Computed values

| compound | system | method | remark | initial-state O 1s binding-energy shift (relative to its element's mean in the defect-free film) [eV] | initial-state O 1s binding-energy shift (relative to the same atom without the defect) [eV] |
|---|---|---|---|---|---|
| amorphous InZnO_x (In/Zn = 1/3) | O atom (neighbours Zn at 1.92 Å (which has 3 O), Zn at 1.98 Å (4 O), In at 2.15 Å (6 O); 2.23 Å from the defect) at an O vacancy with one H 3.9 Å away (charge -1; as H on metal; the missing O was bonded to 1 In and 3 Zn; the metals nearest to the vacant site are Zn at 1.5 Å, Zn at 1.7 Å, Zn at 1.8 Å, Zn at 2.6 Å and Zn at 2.9 Å) | r²SCAN | not checked against measurements; a learned potential made the glass; metals trap two of the electrons, and in HSE06 such forms are almost never as stable as charge +1; without the cell's charged background, about 0.2 eV higher per unit of positive charge; with the core hole its sign may differ | -0.47 | -1.08 |